[r2SCAN] RuCuZnGa (space group F-43m): permittivity at 633 nm (ε1) = -5.1, permittivity at 633 nm (ε2) = 13
[r2SCAN] SmOs2 (space group P6_3/mmc): permittivity at 633 nm (ε1) = -5.0, permittivity at 633 nm (ε2) = 36
[r2SCAN] ordered Ag2In0.5Ga0.5 (space group Cmcm): permittivity at 633 nm (ε1) = -19, permittivity at 633 nm (ε2) = 26
[r2SCAN] Y2PdSi3 (space group Imm2): permittivity at 633 nm (ε1) = 2.2, permittivity at 633 nm (ε2) = 14
[r2SCAN] Ti2MnIr2ZnAl2 (space group P-4m2): permittivity at 633 nm (ε1) = 20, permittivity at 633 nm (ε2) = 22
[r²SCAN+rVV10] Ta2PtSe4S2 (space group C2/m): permittivity at 633 nm (ε1) = 12, permittivity at 633 nm (ε2) = 4.5
[r2SCAN] FeRhPt (space group Cmcm): permittivity at 633 nm (ε1) = -11, permittivity at 633 nm (ε2) = 35
[r2SCAN] ZrTi2Rh (space group Immm): permittivity at 633 nm (ε1) = -5.8, permittivity at 633 nm (ε2) = 26